Simulation summary

bare β-Si<sub>3</sub>N<sub>4</sub> (0001) surface, surface Si atom (bonded to 3 N, and to Cl of the adsorbate; 0.3 Å below the adsorbate-free surface's top heavy atom) beside reacted BCl3 (split into BCl2 (on N and Si) and Cl (on Si)), coverage 0.67 per nm² | r²SCAN+rVV10 (remark: the surface is metastable, as it has a lower form; other products may be lower) | shortest Si–N bond 1.61 angstrom | longest Si–N bond length 1.77 angstrom | surface–adsorbate Si–Cl bond length 2.32 angstrom
hydroxyl-terminated α-Al<sub>2</sub>O<sub>3</sub>(0001) at a bridging OH coverage of 15.3 nm⁻², S atom (bonded to O of the surface; accepting 2 H bonds from O) of adsorbed atomic S, coverage 0.73 per nm² | r²SCAN on r²SCAN+rVV10 geometries (remark: less sure, as electrons probably drifted into a level that the hole pulls down) | Bader charge of S with the core hole (hole charge included) 0.18 e | increase in the adsorbate's Bader electron population with the core hole (an overestimate of the charge transfer) 0.60
gas-phase dissociative ionization e⁻ + TiF2(NMe2) → TiF(NMe2) + F⁺ + 2 e⁻ | r²SCAN-D4//ωB97X-D3(BJ) (remark: not checked against measurements) | thermochemical reaction threshold ΔE(0 K) 24.14 eV
C2H6 adsorbed on α-cristobalite SiO2(101) with 4.9 single silanols per nm², coverage 0.61 per nm², intact | r²SCAN+rVV10 | Q<sub>Bader</sub>(adsorbate), net 0.00 e | vacuum level shift ΔE<sub>vac</sub> due to adsorption -0.02 eV
monolayer of MoS2, then modified (added O: 0.7 per nm²), recoil ejection of O from the surface, kick along the outward normal to the O atom, which has 1 O-S bond to the surface and is outermost, 1.40 nm² cell at 0 K | r²SCAN molecular dynamics (remark: not checked against measurements) | estimated residual outward kinetic energy of O after escape, for a recoil energy of 4.231 eV 0.21 eV | estimated residual outward kinetic energy of O after escape, for a recoil energy of 4.409 eV 0.48 eV | estimated residual outward kinetic energy of O after escape, for a recoil energy of 4.594 eV 0.68 eV | estimated residual outward kinetic energy of O after escape, for a recoil energy of 4.989 eV 1.08 eV
freestanding (101)-oriented ZrO<sub>2</sub> thin film 6 cation layers thick, cut from the ferroelectric orthorhombic Pca2_1 phase, polar axis c, with 1 × (F⁻ added on the positive face and O replaced by F on the negative face) per 37 Å² cell | PBEsol on r²SCAN+rVV10 geometries (remark: not checked against measurements) | surface energy σ (mean of both faces, relative to the crystal and free HF and H2O at 0 K) 0.95 J/m2 | energy with respect to the bulk monoclinic (P21/c) phase and isolated HF and H<sub>2</sub>O molecules at 0 K 420.8 meV per cation | ΔE<sub>bulk</sub> of the parent phase relative to the m-phase (P21/c) 52.3 meV per cation | formation energy per surface charge pair from the bare film and HF, with H<sub>2</sub>O as byproduct (negative values are favorable) -3.448 eV | E<sub>vac</sub>(P+ face) − E<sub>vac</sub>(P− face) -0.73 eV
amorphous In-Ga-Zn oxide (In:Ga:Zn = 4:2:3), O atom (bonded to 3 In; 2.63 Å from the defect) at an O vacancy holding one H (charge +1; as H on metal; the missing O was bonded to 1 In, 1 Ga and 1 Zn; nearest metals Ga at 1.8 Å, In at 2.1 Å, Zn at 2.4 Å, In at 3.2 Å and Zn at 3.3 Å) | DFT-r2SCAN (remark: not checked against measurements; a learned potential made the glass; without the cell's charged background, about 0.2 eV higher per unit of positive charge; with the core hole its sign may differ) | O 1s XPS binding energy shift (initial-state approximation) referenced to the mean of all O sites in the defect-free film 0.28 eV | initial-state O 1s core-level shift (CLS) from the same atom's binding energy in the pristine structure 0.33 eV
amorphous Ga-Zn oxide (Ga:Zn = 1:2), O atom (bonded to 4 Zn; 3.67 Å from the defect) at interstitial H (charge -1; as a hydroxyl; nearest metals Zn at 2.4 Å, Ga at 2.5 Å, Zn at 2.5 Å, Zn at 2.5 Å and Ga at 3.0 Å) | HSE06 on r²SCAN geometries (remark: such values missed their lab check; a learned potential made the glass; metals trap two of the electrons, and in HSE06 such forms are almost never as stable as charge +1; the sign means little, as η is near 1) | ¹⁷O NMR quadrupolar coupling parameter C_Q 2.55 MHz